Simulation summary

crystal	system	functional	remark	result
SiF2 adsorbate on the clean (0001) surface of ruthenium	adsorbed without dissociation, 0.99/nm²	rev-vdW-DF2	-	shortest Si(adsorbate)-Ru(surface) bond length 2.39 Å
SiH2F2 on the Ru/Si-terminated CsCl-type RuSi(110) surface	-	rev-vdW-DF2	some starts fell apart, so it may be short-lived	shortest adsorbate-to-substrate Si–Ru bond distance 2.39 Å; shortest adsorbate-to-substrate H–Ru bond distance 1.68 Å; intramolecular F–Si bond length of the adsorbed species 1.61 Å; intramolecular Si–H bond length of the adsorbed species 1.81 Å